Computed values

HSE06 run on K2TiSi3O9 (P63/m) finished: theoretical band gap = 5.20 eV
r²SCAN+D4 run on RhTeCl (Pmmn) finished: volume = 23.4 Å³ per atom
PBEsol with the coupling to phonons run on CuHg4 (Im-3m) finished: Sommerfeld coefficient γ = 8.39 mJ/(mol K²)
PBEsol with the coupling to phonons run on Lu3S4 (I4/mmm) finished: Sommerfeld coefficient γ = 4.31 mJ/(mol K²)
r2SCAN run on ScBrF2 (P4/mmm) finished: volume = 21.4 Å³ per atom
r2SCAN run on LuIr2B2 (I4/mmm) finished: density = 14.77 g/cm³, cohesive energy = 6.95 eV/atom, states at Fermi level = 0.254 per eV per atom
optB86b-vdW run on indium titanate (In2TiO5) (Imm2) finished: density = 5.50 g/cm³, energy above competing phases = 72 meV/atom [experimental value: In2TiO5 (Pnma): density = 6280 kg/m³]
r²SCAN, harmonic run on PdAg15H2 (I4/mmm), element: H finished: root-mean-square displacement of H along one axis at 298 K by r2SCAN = 0.228 Å